Simulation summary

We ran SevenNet-l3i5 (machine-learned potential) on Ni2CuZn4 [I4/mmm] and found that its heat of formation is -0.17 eV per atom. We ran r2SCAN meta-GGA on Cs<sub>2</sub>Na<sub>3</sub>LiP<sub>2</sub> [Pm] and found that its heat of formation is -0.45 eV per atom. We ran r2SCAN meta-GGA on In<sub>3</sub>AlP<sub>2</sub> [Ibam] and found that its heat of formation is -0.09 eV per atom. When RbAuH<sub>3</sub> [I4/mmm] is calculated with optPBE-vdW, the heat of formation is -0.21 eV per atom. We ran SG4 on PdZn<sub>3</sub> [Cmcm] and found that its heat of formation is -0.31 eV per atom. When ZrSiNbN<sub>3</sub> [P3m1] is calculated with DFT (PBEsol), the heat of formation is -1.05 eV per atom. We ran DFT (PBEsol) on KBeAs [P-6m2] and found that its heat of formation is -0.39 eV per atom. When CaZn5As4 [P-3m1] is calculated with DFT-LDA, the heat of formation is -0.34 eV per atom. When LaAgSi [I41md] is calculated with r²SCAN+SOC, the heat of formation is -0.58 eV per atom. When AsSeI [P2<sub>1</sub>/m] is calculated with DFT-LDA, the heat of formation is -0.35 eV per atom. We ran RPA@r²SCAN on SnPbTi2O6 [I4mm] and found that its heat of formation is -2.45 eV per atom. When Ga2LuAlS6 [R3] is calculated with HSE06 hybrid DFT, the heat of formation is -1.08 eV per atom. When RuPt<sub>2</sub>Cd [P4/mmm] is calculated with LAK, the heat of formation is -0.12 eV per atom. We ran r2SCAN meta-GGA on Cu<sub>4</sub>Zr<sub>2</sub>Se<sub>3</sub>S<sub>3</sub> [Cm] and found that its heat of formation is -0.96 eV per atom. We ran r²SCAN+rVV10 on H<sub>4</sub>SnN<sub>2</sub>F<sub>2</sub> [C2/m] (remark: doubtful: it includes the strain energy of another functional's geometry) and found that its heat of formation is -1.13 eV per atom. When Hf3NbCN3 [P3m1] is calculated with PET-OMat-S (machine-learned potential), the heat of formation is -1.36 eV per atom. We ran PET-OMat-S (machine-learned potential) on Ni<sub>9</sub>InSb<sub>2</sub> [P-3m1] and found that its heat of formation is -0.13 eV per atom. When MgZn4S3Te2 [Cm] is calculated with r²SCAN+D3(BJ) (remark: doubtful: it includes the strain energy of another functional's geometry), the heat of formation is -0.91 eV per atom. We ran DFT (PBEsol) on PbSi7C8 [R3m] and found that its heat of formation is 0.06 eV per atom. We ran DFT (PBEsol) on MoRh<sub>2</sub>Al [P4/mmm] and found that its heat of formation is -0.63 eV per atom. We ran DFT-LDA on Sc<sub>2</sub>InAl<sub>2</sub>N<sub>5</sub> [R-3m] (remark: doubtful: it includes the strain energy of another functional's geometry) and found that its heat of formation is -1.48 eV per atom. When Sc<sub>3</sub>Ru<sub>2</sub>Cd [P4/mmm] is calculated with rSCAN (remark: doubtful: it includes the strain energy of another functional's geometry), the heat of formation is -0.58 eV per atom. When Sc<sub>3</sub>PtRh<sub>2</sub>Ga<sub>3</sub> [P-62m] is calculated with HSE06 hybrid DFT (remark: doubtful: it includes the strain energy of another functional's geometry), the heat of formation is -1.07 eV per atom. When Mg2CdC3N6 [C2/m] is calculated with DFT-LDA, the heat of formation is -0.68 eV per atom. We ran DFT (PBEsol) on SrCa<sub>3</sub>Rh<sub>6</sub>Mg<sub>2</sub> [R3m] and found that its heat of formation is -0.32 eV per atom. When Cu2InAlSe4 [I-42m] is calculated with DFT (PBEsol), the heat of formation is -0.50 eV per atom. When VBiTe [Pmn2<sub>1</sub>] is calculated with BEEF-vdW (remark: not the ground state), the heat of formation is -0.02 eV per atom. When FeIr3 [I4/mmm] is calculated with DFT-LDA (remark: doubtful: it includes the strain energy of another functional's geometry), the heat of formation is -0.01 eV per atom. When CuNiSn<sub>4</sub> [R-3m] is calculated with DFT-LDA (remark: doubtful: it includes the strain energy of another functional's geometry), the heat of formation is -0.11 eV per atom. When InAl<sub>2</sub>NP<sub>2</sub> [P3m1] is calculated with DFT (PBEsol), the heat of formation is -0.43 eV per atom. When ZnCdAt<sub>4</sub> [I-4] (1/1 SL) is calculated with r2SCAN meta-GGA, the heat of formation is -0.81 eV per atom. When ZrTi<sub>3</sub>Cu<sub>4</sub> [P4mm] is calculated with HSE06 hybrid DFT (remark: doubtful: it includes the strain energy of another functional's geometry), the heat of formation is -0.10 eV per atom.